At the HSE06 ΔSCF on r2SCAN+rVV10 geometries level, an O atom (in C4H13N2O3Si; bonded to 2 O) of the adsorbed product of the step O-SiH(NMe2)2* + O3 → O-SiH(NMe2)(NMeCH2-OOOH)* (earlier: SiH(NMe2)3 binds at O-H and loses NMe2 as HNMe2) on silanol-terminated SiO2 (α-cristobalite, (101) face) with 4.9 single ≡Si–OH sites per nm² (coverage 0.61 per nm²) (remark: its lab check passed, but had no case like this; the product may have lower forms; less sure, as electrons probably drifted into a level that the hole pulls down) shows a core-level O 1s binding energy (from the vacuum level of the adsorbate-free surface, calibrated to one measured line) of 540.73 eV and a core-level O 1s binding-energy shift (relative to the substrate's own line) of 2.78 eV.